DFT results

- MgLaMn2Al in F222: HSE (remark: doubtful) atomic volume 24.0 Å³/atom
- hexagonal MgZnSSe in P6$_3$mc, #186, at a pressure of 1 GPa: r²SCAN atomic volume 22.4 Å³/atom
- tetragonal V$_4$Rh in I4/m, #87: GGA-PBEsol atomic volume 12.9 Å³/atom
- monoclinic Sn$_2$GeSi in C2, #5, +1.2% [100] uniaxial strain: HSE atomic volume 27.8 Å³/atom